formula	space group	theory	remark	result	experiment
rhombohedral Cs4 Na1 Pa3 Se8	#166	r²SCAN+rVV10	-	electrons per atom (filled shells, Cs 5p) 6.0; band centre from the valence band top (filled shells, Cs 5p) -10.22 eV; electrons per atom (filled shells, Pa 6d) 2.3; electrons per atom (filled shells, Pa 5f) 1.8; band centre from the valence band top (filled shells, Pa 5f) -1.06 eV; electrons per atom (filled shells, Se 4p) 4.7	-
trigonal Al1 Ni3 Zn2	#164	r2SCAN	-	states at the Fermi level 0.54 per eV per atom	-
rhombohedral O12 Ru3 Sr1	#161	r2SCAN	-	theoretical whole band gap of the insulating spin 3.02 eV	-
orthorhombic In1 Nb3	#63	r2SCAN	metallic, and in good metals electrons carry most of the heat	electronic thermal conductivity by Wiedemann Franz at 300 K 13 W/(m K); bulk over shear modulus 2.64; longitudinal sound speed 5.20 km/s; transverse sound speed 2.61 km/s; mean sound speed 2.92 km/s; Debye temperature 328 K; minimum lattice thermal conductivity 0.82 W/(m K)	-
tetragonal Hf1 Mg1 N1 Sc2	#123	r2SCAN	-	states at Fermi level with spin-orbit coupling 0.41 per eV per atom; cohesive energy with spin-orbit coupling 4.95 eV/atom	-
cubic F6 Pb1 Sr1	#225	r2SCAN	-	nearest neighbours (Pb–F) 2.07 Å; nearest neighbours (Sr–F) 2.41 Å	-
La2MnRh3As4	P-4m2	r2SCAN	-	states at the Fermi level 0.43 per eV per atom	-
TiAl2	Cmmm	r2SCAN	-	shear modulus 89.8 GPa; Young's modulus 215 GPa; Poisson ratio 0.20; density 3.59 g/cm³; hydrostatic bulk modulus 118 GPa; universal anisotropy index 0.15	TiAl2 (I41/amd): density = 3.512 g/cm³ (X-ray density)
monoclinic Fe4 Gd3 O12 Y1	#6	r2SCAN	-	Curie Weiss temperature -343 K; magnon bandwidth 98 meV	-
monoclinic Ag3 Au4 Pt2	#12	r2SCAN	-	mean Bader basin volume (Pt) 17.8 Å³; mean Bader basin volume (Ag) 14.9 Å³; mean Bader basin volume (Au) 17.8 Å³	-
YScRu4	F-43m	r²SCAN + SOC	-	spin magnetisation 0.09 T	-
cubic Pt4 Si12 Sr1	#204	r2SCAN	-	nearest neighbours (Si–Si) 2.38 Å; nearest neighbours (Pt–Si) 2.44 Å; nearest neighbours (Sr–Si) 3.26 Å	-
monoclinic Na3SiO3(OH)·H2O	#14	r2SCAN	-	gap slope with pressure 110 meV/GPa; theoretical gap slope with log volume -5.69 eV; theoretical least direct gap slope with log volume -5.77 eV; hydrostatic bulk modulus 51.8 GPa	-
HfZn11Al	C2/m	r2SCAN	-	interband ε2 (3 eV) 27; interband ε2 (5 eV) 5.1	-
tetragonal Ge2 Rh5 Sc2 Sn1	#127	r2SCAN	-	theoretical band gap 0.00 eV	-
hexagonal Pd1 Si2 Y6	#189	r2SCAN	-	elastic constant (C11) 103 GPa; elastic constant (C12) 51.3 GPa; elastic constant (C13) 50.7 GPa; elastic constant (C33) 95.0 GPa; elastic constant (C44) 44.1 GPa	-
K2CaInSb2	Ibam	r²SCAN+rVV10	-	resistivity times mean free path along worst axis 518 ×10⁻¹⁶ Ω m²	-
rhombohedral Br6 In1 Rb1 Tl2	#148	HSE06	-	theoretical band gap 3.75 eV	-
trigonal Br6 Hg1 Pa1 Sr1	#163	r²SCAN+rVV10	-	formation energy -1.64 eV per atom	-
MgMn2AlGe2	P4mm	r2SCAN	-	net magnetic moment 0.00 μB per atom	-
ScAg2Si2	I4/mmm	r2SCAN	-	states at the Fermi level 0.24 per eV per atom	-
monoclinic Pb1 Po4 Tm4	#12	HSE06	4f levels left out	theoretical band gap 0.00 eV	-
monoclinic Am1 S1 Se1	#14	r2SCAN	One compound that might be among its lowest competing phases, Am10Se19 (structure by analogy, space group P4_2/n, with 58 atoms in its primitive cell), went uncalculated, so the energy above the hull may be too low	energy above hull 0.0 meV/atom	-
C8H7ClO2S	P21/c	HSE06	-	theoretical least direct gap 3.99 eV; theoretical band gap with spin-orbit coupling 3.97 eV	-